DFT results

With r2SCAN, we obtain for the polar Pca2₁ phase of ZrO<sub>2</sub> with 3.12 cat.% Sr and compensating vacancies on 1.56% of O sites ((001) layer under equibiaxial strain of -1%, one Zr<sub>31</sub>SrO<sub>63</sub> special quasi-random cell, domain-wall-free switching with interchange of spacer and polar sublayers) (remark: not checked against measurements) a switching barrier of 47.5 meV per formula unit, an energy of the reversed state relative to the start, with the dopants left in place of 23.4 meV per formula unit and a spontaneous polarization (half the charge switched along c) of 50.3 μC/cm².
With rev-vdW-DF2, we obtain for the reaction CH3I* → CH3* + I* on Al-terminated γ-TiAl(110) (remark: this method missed its lab check) an activation barrier from the adsorbed reactant of 0.61 eV and an energy of the transition state relative to the gas-phase reactant of 0.18 eV.
With r²SCAN+rVV10, we obtain for the reaction Hf(NO3)4 → Hf(NO3)3* + NO3* on amorphous Al2O3 with 7.2 OH per nm² (1.11 nm² cell) (remark: one patch of a glass that a learned potential made; other bonds change too; the slab has a lower form) a Bader charge of the reacting Al atom at the transition state of 2.59 e and a Bader charge of the reacting Hf atom at the transition state of 2.72 e.
With r²SCAN-D4//ωB97X-D3(BJ), we obtain for the gas-phase oxidative addition Ru(chd)(CO)2 + HCl → RuH(chd)Cl(CO)2 (chd: 1,3-cyclohexadiene) (remark: the same calculation in ωB97M-V missed its lab check on activation energies; part of the path wasn't followed, so the barrier may be higher; a lower saddle may exist) a transition-state enthalpy at 298 K (relative to the separated reactants, singlet path, step 2 of 2) of -30.9 kJ/mol.
With PBEsol ΔSCF on r²SCAN+rVV10 geometries, we obtain for a Mo atom (in ClMoO2; bonded to 2 O and Cl, and to S of the surface) of the adsorbed product of the step S-H* + MoO2Cl2 → S-MoO2Cl* + HCl on zinc-blende ZnS(110), with one H2S for each top Zn, a third of them split into SH and H (coverage 0.82 per nm²) (remark: its lab check passed, but had no case like this; the surface is metastable, as it has a lower form; its calibration, in a metal, may not carry over; the product may have lower forms; less sure, as electrons probably drifted into a level that the hole pulls down; functionals disagree widely; less sure for a transition metal in a compound) a core-level Mo 3d5/2 binding energy (from the vacuum level of the adsorbate-free surface, calibrated to one measured line) of 235.89 eV.
Calculations on the reaction GeH4(g) + H* → GeH3* + H2(g) (exchange with a surface group; the molecule's Ge atom gives one of its own H atoms to the leaving group, and takes the surface's) at a surface Si atom on Si(110)-H surface (periodic surface cell, 1.25 nm²) with ωB97M-V//r²SCAN+rVV10 (remark: not checked against measurements) yield an adsorption energy before reaction (negative if bound) of -0.19 eV, a reaction energy (from the separated reactants to the separated products) of -0.18 eV, a reaction energy (from the separated reactants to the adsorbed products, before desorption) of -0.23 eV and a desorption energy of the gaseous product of 0.05 eV.
Calculations on a Ga atom (bonded to 4 O; 2.57 Å from the defect) at interstitial H (charge +1; as a hydroxyl; nearest metals Ga at 2.5 Å, Ga at 2.6 Å, In at 2.6 Å, In at 2.7 Å and In at 2.7 Å) in InGaZnO<sub>4</sub> quenched into the amorphous state at 3 K ps⁻¹ with r2SCAN (remark: such values missed their lab check; a learned potential made the glass) yield a quadrupole coupling C_Q of ⁷¹Ga of 10.8 MHz and a field-gradient asymmetry η of 0.63.
Calculations on an In atom (bonded to 3 C, and to 2 N and Al of the surface) of intact adsorbed InMe3 on bare AlN(10-10) (coverage 1.08 per nm²) with r²SCAN ΔSCF on r²SCAN+rVV10 geometries (remark: its lab check passed, but had no case like this; partly dissociated, with a bond stretched by over 18%; its calibration, in a metal, may not carry over; at best metastable, as a reacted form is lower) yield a core-level In 3d5/2 binding energy (from the vacuum level of the adsorbate-free surface, calibrated to one measured line) of 450.02 eV.
Calculations on a twofold-coordinated N with a dangling bond (bonded to two Si) near Si<sub>3</sub>N<sub>4</sub>/Al<sub>0.25</sub>Ga<sub>0.75</sub>N interfaces on polar Al<sub>0.25</sub>Ga<sub>0.75</sub>N faces (1.8 Å into the amorphous Si3N4 from interface 2, the N face, (000-1), of Al0.25Ga0.75N against Si3N4, total charge 0, reaction: among the atoms of N• + H2, a step that breaks N-H and N-H and forms N-Si, N-H and Si-H) with r²SCAN+rVV10 + transition-state theory with a kT/h prefactor (remark: one path at one site in one model; a more direct path may be much lower; the products have a lower arrangement; not checked against measurements) yield a log10 of the zero-point-corrected reverse rate per second (at 125 °C) of 9.6 and a log10 of the zero-point-corrected reverse rate per second (at 400 °C) of 11.2.
Calculations on a free-standing 0.64 nm thick (0001) film of Ru in P63/mmc (3 atomic layers, with 7.9 H atoms/nm² adsorbed in an ordered layer on the top face, 300 K, current along [1-100]) with r2SCAN (remark: not checked against measurements) yield a ballistic conductance per width (Fermi level shifted by -0.2 eV) of 11.6 G₀/nm, a ballistic conductance per width (Fermi level shifted by -0.1 eV) of 12.0 G₀/nm, a ballistic conductance per width (Fermi level shifted by +0.1 eV) of 12.5 G₀/nm and a ballistic conductance per width (Fermi level shifted by +0.2 eV) of 12.6 G₀/nm.
Calculations on Si<sub>2</sub>H<sub>6</sub> surface species on a CoSi<sub>2</sub>(111) slab with silicon termination with r²SCAN+rVV10//rev-vdW-DF2 (remark: the same calculation in rev-vdW-DF2 missed its lab check on binding energies; an adsorbed state has a lower form, perhaps behind a barrier) yield a harmonic free energy of adsorption at 10 Pa (200 °C) of 0.75 eV, a harmonic free energy of adsorption at 10 Pa (300 °C) of 0.96 eV and a harmonic free energy of adsorption at 10 Pa (400 °C) of 1.17 eV.
With ωB97M-V/SMD//B3LYP-D4, we obtain for the first intermediate in the aqueous cleavage of the Al-O bond of [Al(OH)3-OSi(OH)3]⁻ (a cluster model of a silicate of Al) by HF with H3O⁺ (3 further explicit waters, etchant at 1 mol/L, its parts already together, a path on which the metal first binds the new group; at this point: with the bond whole and a new group other than water on the metal) a Al-O Wiberg bond order (bond to the leaving group) of 0.59, an intrinsic atomic orbital charge on the central Al of 1.60 e, an intrinsic atomic orbital charge on the leaving O of -1.07 e and a Al-F Wiberg bond order (new bond) of 0.56.
Calculations on the gas-phase protolysis IrCp(CO)2 + CH3OH → Ir(CH3O)(CO)2 + CpH with transition-state theory with Eckart tunneling on PBE0-D3(BJ)//ωB97X-D3(BJ) (remark: the same calculation in ωB97M-V missed its lab check on rates) yield a log10 of the rate constant in cm³ molecule⁻¹ s⁻¹ (100 °C, high-pressure limit) of -30.4, a log10 of the rate constant in cm³ molecule⁻¹ s⁻¹ (200 °C, high-pressure limit) of -25.8, a log10 of the rate constant in cm³ molecule⁻¹ s⁻¹ (300 °C, high-pressure limit) of -23.0 and a log10 of the rate constant in cm³ molecule⁻¹ s⁻¹ (400 °C, high-pressure limit) of -21.5.
With r²SCAN+rVV10, we obtain for the band of the Si-O stretch of OH bonded to Si (mixed with the motion of the slab's own bonds; the lower in wavenumber of 2 such; one mode per cell) at the reacting site after the step O-H* + Hf(NEtMe)4 → O-Hf(NEtMe)3* + HNEtMe on SiO<sub>2</sub> (amorphous, surface OH: 4.1 nm⁻²) (supercell cross-section 1.5 nm²) (remark: one small patch, and a learned potential made the glass; the product may have lower forms) a mean length of the stretching bonds of 1.626 Å, a Cartesian force constant between the bond's two atoms (along the bond) of 25.9 eV/Å² and a share of the named motion in the band of 72 %.
With optB88-vdW//rev-vdW-DF2, we obtain for the reaction Cu(hfac)* → Cu(CF3C(O)CC(CF3)O)* + H* on Al-terminated θ-CuAl2(001) (hfac: hexafluoroacetylacetonate) (remark: this method puts whole depositions too far uphill) a reaction energy (each species adsorbed separately) of 0.91 eV.
Calculations on columnar-ordered Sc-substituted wurtzite AlN (Sc on 41.7% of cation sites, filled columns parallel to the c axis) (supercell of Al<sub>28</sub>Sc<sub>20</sub>N<sub>48</sub>, σ<sub>ij</sub> = 0 for all components) with r2SCAN yield a lattice constant a of 3.310 Å and a lattice constant c of 4.984 Å.
Calculations on the gas-phase dissociative ionization e⁻ + Zn(NHMe)2 → Zn(NHMe) + NHMe⁺ (rearranged) + 2 e⁻ with PBE0-D3(BJ)//ωB97X-D3(BJ) (remark: not checked against measurements) yield a thermochemical threshold energy at 0 K of 9.19 eV.
With ωB97X-D3(BJ), we obtain for the gas-phase reaction Ru(C2H5)Cp(CO)2 + SiH(NH2)3 → RuHCp(CO)2 + Si(NH2)3(CH2CH3) (second reactant: a molecular model of a hydride on nitride; surface modeled: silicon nitride) a Ru-C distance (reacting bond in the first reactant) of 2.13 Å, a Ru-C Mayer bond order (reacting bond in the first reactant) of 0.91, a Hirshfeld charge on the Ru in the first reactant of 0.33 e, a Si-H distance (reacting bond in the second reactant) of 1.49 Å, a Si-H Mayer bond order (reacting bond in the second reactant) of 0.95 and a Hirshfeld charge on the Si in the second reactant of 0.42 e.
Calculations on gaseous TaCl4(NMe2) with PBE0-D3(BJ) yield a shortest Ta-Cl distance (centre to ligand) of 2.316 Å, a longest Ta-Cl distance (centre to ligand) of 2.329 Å, a Ta-N distance (centre to ligand) of 1.899 Å, an intrinsic atomic orbital charge on the central Ta of 1.37 e and a Bader charge on the central Ta of 2.62 e.
With harmonic transition-state theory on rev-vdW-DF2, we obtain for the transfer of an hfac ligand from adsorbed AlH(hfac) to the Rh(111) surface to leave adsorbed AlH (hfac: hexafluoroacetylacetonate) (remark: this method missed its lab check on barriers; only an estimate, as no saddle converged) a log10 of the forward rate constant in s⁻¹ (200 °C) of -4.2, a log10 of the forward rate constant in s⁻¹ (300 °C) of -1.1, a log10 of the forward rate constant in s⁻¹ (400 °C) of 1.0 and a log10 of the backward rate constant in s⁻¹ (300 °C, per site at unit coverages) of 10.1.
With CCSD(T)//PBE0-D3(BJ), we obtain for the gas-phase reaction NbCl4(NEtMe) → NbCl4 + NEtMe (remark: not checked against measurements) a bond dissociation enthalpy at 298 K of 257.8 kJ/mol.
Calculations on the reaction of [Sn(H<sub>2</sub>O)<sub>5</sub>]²⁺ with C<sub>3</sub>H<sub>2</sub>O<sub>4</sub>²⁻ in water to give [Sn(C<sub>3</sub>H<sub>2</sub>O<sub>4</sub>)(H<sub>2</sub>O)<sub>2</sub>] and 3 H<sub>2</sub>O (ligand, in any protonation state: malonate) with ωB97M-V/SMD//B3LYP-D4 with no outer waters (remark: this method missed its lab check; the method's mean absolute error on like measurements is 8.1 log units) yield a log10 of the binding constant at 25 °C of 20.1 and a standard Gibbs energy of reaction at 25 °C of -114.8 kJ/mol.
Calculations on an inhibitor layer of diethyl disulfide (bound by Et2S2 → Et2S2*) on amorphous HfO<sub>2</sub> with 6.7 OH per 100 Å² of surface (simulation cell cross-section 1.19 nm²) with r²SCAN+rVV10 (remark: this method missed its lab check on layers' densities and losses; one more molecule would fit; one patch of a glass that a learned potential made; this layer may not form) yield a reaction energy per added molecule (from 0 to 0.8 per nm²) of -1.25 eV and a reaction energy per added molecule (from 0.8 to 1.7 per nm²) of -0.66 eV.
With r²SCAN+rVV10, we obtain for the etch step *IrCl2 + *Cl → IrCl3(g) (the Ir is an adatom, and takes Cl from the terrace) on Ir(111) with a terrace Cl density of 3.9 per nm² (1.02 nm^2 surface supercell) (remark: not checked against measurements; the open-shell product is less sure) an overall barrier (largest rise from any state to a later one, desorption included) of 4.64 eV.
Calculations on the gas-phase dissociative ionization e⁻ + PH(NMe2) → P(NMe2) + H⁺ + 2 e⁻ with r²SCAN-D4//ωB97X-D3(BJ) (remark: not checked against measurements) yield a thermochemical threshold energy at 0 K of 16.79 eV.
Calculations on the H<sub>i</sub>–H<sub>i</sub> pair in h-boron nitride (at the measured lattice, charge -1, spin 1/2, about C2h symmetry, nucleus: H with 1 H at 0.97 Å and 1 B at 1.41 Å, part of the defect and with the most spin, mean of 2 alike) with PBEsol on HSE06 geometries (remark: this charge is never the stable one) yield an isotropic ¹H hyperfine coupling a of 266 MHz, an axial ¹H hyperfine coupling b (A∥ = a + 2b) of 17.7 MHz and a net spin on the atom (in its Voronoi cell) of 0.186 electrons.
Calculations on the gas-phase reaction GaMe2(OEt) → GaMe2(OH) + C2H4 with CCSD(T)//PBE0-D3(BJ) (remark: not checked against measurements) yield a reaction enthalpy at 298 K of 49.2 kJ/mol.
With HSE06, we obtain for Y on Zr's site in HfZrO4 in P21 (an ordered alloy) (remark: the host's gap may be too narrow; not checked against measurements) a transition level above valence band (+1/-1) of 0.80 eV and a transition level below conduction band (+1/-1) of 4.95 eV.
With r²SCAN-D4//ωB97X-D3(BJ), we obtain for gaseous Hf(OH)2 (name: dihydroxohafnium) (remark: not checked against measurements) a vertical ionization energy of 6.65 eV, an adiabatic ionization energy of 6.10 eV, an adiabatic electron affinity of 0.48 eV and an anion vertical detachment energy of 0.76 eV.
Calculations on the gas-phase dissociative ionization e⁻ + MoCl(PMe3) → Mo(PMe3) + Cl⁺ + 2 e⁻ with r²SCAN-D4//ωB97X-D3(BJ) (remark: not checked against measurements; a ground state's spin is unsure) yield a thermochemical threshold energy at 0 K of 18.05 eV.
Calculations on aqueous [Ru(HO2)(OH)4(H2O)]⁻ (octahedral, triplet, ligand bound by 1 O, protonated at O; ligand, in any protonation state: peroxide) with ωB97M-V/SMD//B3LYP-D4 with 12 explicit outer waters yield a total intrinsic atomic orbital charge on the outer waters of -0.43 e.
With HSE06 on r²SCAN+rVV10 geometries, we obtain for wurtzite AlN alloyed with Mg and Ta at 25% and 12.5% of the cation sites, respectively ((0001) epitaxial film, +3% biaxial strain, alloy modeled by one Al<sub>30</sub>Mg<sub>12</sub>Ta<sub>6</sub>N<sub>48</sub> SQS, polarization reversal of 48 formula units along the lowest path found without constraints) a calculated band gap (at the transition state) of 2.96 eV.